Hg4S3Te3Zn2 (space group P3m1), P = 4.5 GPa; PBEsol; theoretical band gap 0.00 eV